First-principles data

| Formula | Case | Method | Remark | net GPC (Ru, 200 °C) [atoms/nm²] |
|---|---|---|---|---|
| thermal Ru ALD on the Ru(0001) surface with Ru(EtCp)(DMPD) precursor followed by H2 co-reactant | doses: 10 Pa for 2 s then 100 Pa for 10 s, with 5 s purges, dmpd: 2,4-dimethylpentadienyl | a mean-field microkinetic model on optB88-vdW//rev-vdW-DF2 (worse than guessing on published processes) | this model missed its lab check; the model has no sink for the precursor's carbon, so any that stays limits growth; no growth of Ru, with solid C favoured; that may be false, as this functional puts deposition too far uphill; not yet steady | 0.00 |